Within rev-vdW-DF2, Mo((CH3)3CN)(N(CH3)2) adsorbed on Si-terminated hexagonal MoSi2(10-11) is found to have a shortest interfacial Mo–Si bond, adsorbate Mo to surface Si of 2.39 angstrom, a shortest bond from adsorbate Mo to surface Mo of 2.59 angstrom, a shortest interfacial N–Si bond, adsorbate N to surface Si of 1.81 angstrom, a shortest interfacial N–Mo bond, adsorbate N to surface Mo of 2.26 angstrom, a Mo-C bond length of the adsorbed species of 2.61 angstrom and a d_max(C-C) within the adsorbate of 1.54 angstrom.
MoBr₃ adspecies on the Si termination of Mo₃Si(110) was studied in rev-vdW-DF2, where its shortest interfacial Mo–Si bond, adsorbate Mo to surface Si equals 2.43 angstrom, its shortest bond from adsorbate Mo to surface Mo equals 2.64 angstrom, its shortest interfacial Br–Mo bond, adsorbate Br to surface Mo equals 2.72 angstrom, its shortest interfacial Br–Si bond, adsorbate Br to surface Si equals 2.65 angstrom and its longest molybdenum-bromine bond length in the adsorbate equals 2.82 angstrom.
Within rev-vdW-DF2, MoO₂ adsorbed on Mo(110) with an Si precoverage of 16.9 nm⁻² (in-plane cell area 1.12 nm²) is found to have a shortest interfacial Mo–Si bond, adsorbate Mo to surface Si of 2.50 angstrom, a shortest interfacial O–Si bond, adsorbate O to surface Si of 1.63 angstrom and a longest molybdenum-oxygen bond length in the adsorbate of 2.04 angstrom.
Within rev-vdW-DF2, Mo(cyclo[CCHCHCHCHCH])(C6H6) adsorbed on Si-terminated Mo5Si3(110) is found to have a shortest interfacial Mo–Si bond, adsorbate Mo to surface Si of 2.46 angstrom, a shortest bond from adsorbate Mo to surface Mo of 2.85 angstrom, a shortest interfacial C–Mo bond, adsorbate C to surface Mo of 2.24 angstrom, a longest molybdenum-carbon bond length in the adsorbate of 2.57 angstrom and a d_max(C-C) within the adsorbate of 1.45 angstrom.